Co$_{3}$Ru$_{2}$, thin film exposing the (100) face, ~11 Å slab cut parallel to {211} of the cubic parent structure, with Cu occupying the outermost Ru sites / HISS / electronic DOS in a window of about ±0.2 eV centered on the Fermi energy 0.326 states/eV per atom / spin polarization P close to the Fermi level -29.24 % / largest single-site spin moment (m$_{max}$) 2.296 μ_B